* O vacancy near the interface of SiO2 on strain-relaxed Si0.25Ge0.75(001), at a depth of 1.5 Å in amorphous SiO2 from interface 1, 2-fold coordinated by Si: hybrid DFT (HSE06) (remark: one site in one model; one charge is only metastable; this method missed its lab check) transition level above valence band of Si0.25Ge0.75 (+1/0) -1.93 eV, transition level below conduction band of Si0.25Ge0.75 (+1/0) 2.77 eV, transition level above valence band of amorphous SiO2 (+1/0) 2.42 eV, transition level below conduction band of amorphous SiO2 (+1/0) 5.05 eV
* step Al(N,N'-dimethylacetamidinate)I2* → AlI2* + N,N'-dimethylacetamidinate* on Al-terminated Ni2Al3(10-11), Me-amd: N,N'-dimethylacetamidinate: r2SCAN+rVV10//rev-vdW-DF2 (remark: the same calculation in rev-vdW-DF2 missed its lab check; only an estimate, as no saddle converged) energy of the transition state relative to the gas-phase reactant -1.30 eV
* w-aluminium nitride, nearest-neighbor Be(Al)–Va(Al) pair, charge -1, spin 3/2, about Cs symmetry, nucleus: Al with 4 N at 1.87 to 1.91 Å, 3.67 Å from the atom with the most spin, mean of 2 alike: hybrid DFT (HSE06) (remark: a state with opposed spins is lower; the ground state is unsure) quadrupole coupling eQVzz/h of ²⁷Al 4.45 MHz, field-gradient asymmetry η 0.84, net spin on the atom (in its Voronoi cell) 0.000 electrons, net s spin on the atom (in its PAW sphere) -0.003 electrons, net p spin on the atom (in its PAW sphere) -0.005 electrons, net d spin on the atom (in its PAW sphere) 0.004 electrons
* Mg3CdTe4 (P-43m), Pb on Cd's site, an ordered alloy: r2SCAN+rVV10 with HSE06 band edges zero phonon line (electron capture at charge +1) 1.92 eV, relaxation energy (electron capture at charge +1) 0.23 eV, mean phonon energy (electron capture at charge +1) 25 meV, lower bound on the Huang Rhys factor (electron capture at charge +1) 9.3, classical barrier to nonradiative capture (electron capture at charge +1) 3.14 eV, emission width at 300 K (electron capture at charge +1) 0.27 eV
* bare β-Si3N4 (0001) surface, Al atom (bonded to O and 2 C, and to N of the surface) of intact adsorbed AlMe2(OiPr), at a coverage of 0.67/nm²: HSE06 ΔSCF on r2SCAN+rVV10 geometries (remark: its lab check passed, but had no case like this; the surface is metastable, as it has a lower form; its calibration, in a metal, may not carry over; at best metastable, as a reacted form is lower) core-level Al 2p3/2 binding energy (from the vacuum level of the adsorbate-free surface, calibrated to one measured line) 80.84 eV
* amorphous Ga-Zn-O with Ga:Zn = 2:1, Ga atom (neighbours O at 1.85, 1.88, 1.89 and 1.89 Å; nearest metal Ga at 2.98 Å), pristine, quenched model 6: DFT (r2SCAN) (remark: not checked against measurements; a learned potential made the glass) initial-state Ga 1s binding-energy shift (relative to its element's mean in the defect-free film) 0.16 eV
* single B atom adsorbed on Cu(100): transition-state theory on RPBE (remark: the same calculation in r2SCAN+rVV10 missed its lab check on barriers; the search for paths was incomplete; a saddle lies slightly off the traced path; the prefactor is assumed, and may be tenfold off) rate per path of hopping in the easiest direction (25 °C) 30000 s⁻¹, rate per path of hopping in the easiest direction (100 °C) 1.8e+06 s⁻¹, rate per path of hopping in the easiest direction (250 °C) 2e+08 s⁻¹, rate per path of hopping in the easiest direction (400 °C) 2.9e+09 s⁻¹
* an O vacancy in amorphous In2O3, 180-atom sample no. 1: HISS (remark: a learned potential made the glass; not checked against measurements; corrected for the glass's own relaxation; a lower path may be missing) long-range migration barrier from the deepest site (charge +2) 1.17 eV
* TiSi2 (Fddd), free-standing 1.24 nm thick (010) film, with a the shortest axis and c the longest, 18 atomic layers, both faces Si-terminated and cut 0.72 Å above the next Ti layer, with 4.9 O atoms/nm² adsorbed in an ordered layer on the top face, 300 K, current along [10-1]: RPBE on rescaled r2SCAN geometries (remark: not checked against measurements) ballistic conductance per width (Fermi level shifted by -0.2 eV) 6.83 G₀/nm, ballistic conductance per width (Fermi level shifted by -0.1 eV) 7.21 G₀/nm, ballistic conductance per width (Fermi level shifted by +0.1 eV) 6.03 G₀/nm, ballistic conductance per width (Fermi level shifted by +0.2 eV) 5.54 G₀/nm
* a-InGaZnO (In:Ga:Zn = 3:2:1), O atom (neighbours Ga at 2.08 Å (which has 6 O), In at 2.12 Å (6 O), Ga at 2.19 Å (5 O), In at 2.28 Å (6 O); 3.9 Å from the defect) at interstitial H (charge -1; as H on metal; nearest metals Ga at 1.7 Å, Ga at 1.9 Å, Ga at 2.8 Å, Ga at 2.9 Å and In at 3.3 Å): DFT (r2SCAN) (remark: not checked against measurements; a learned potential made the glass; usually not the lowest form at this charge; without the cell's charged background, about 0.2 eV higher per unit of positive charge; with the core hole its sign may differ) initial-state O 1s binding-energy shift (relative to its element's mean in the defect-free film) -0.52 eV, initial-state O 1s binding-energy shift (relative to the same atom without the defect) -0.37 eV
* H2* → 2 H* on Al-terminated Al3Ta(110) at 15.8 Ta nm⁻² precoverage, 1.4 nm² of surface per periodic cell: RPBE//rev-vdW-DF2 (remark: it binds differently on the clean surface) energy of the transition state less that on the clean surface, both relative to the gas -1.25 eV
* monoclinic hafnium dioxide, nearest-neighbor Mg(Hf)–H(i) pair, net magnetization 1 μB (q = -2), 0 μB (q = -3), metastable geometry for q = -2: HISS (remark: one charge is never the lowest (negative U); the pair isn't bound at some charges; one vibration describes it poorly; the carrier changes its orbital on the way; other motions may carry the capture; the host also self-traps holes; such barriers missed their lab check, and real ones can be far lower) Marcus capture barrier (hole capture at charge -3) 0.12 eV